Simulation summary

rubidium neptunium chloride Rb2NpCl8 (P-1) | r²SCAN+rVV10 | net magnetization 0.3 μB per atom